Simulation summary

α-cristobalite SiO2(101) surface with 4.9 single silanol groups per nm², C atom (in C7H9Mn; bonded to 3 H and C) of the adsorbed product of the step O-H* + Mn(EtCp)2 → O-Mn(EtCp)* + EtCpH, surface coverage 0.61 nm⁻²
functional: HSE06 ΔSCF on r2SCAN+rVV10 geometries
remark: not checked against measurements; the free molecule's spin state is unsure; the product may have lower forms
C 1s core-level shift with respect to C bound to 4 H atoms in gaseous CH4: -1.03 eV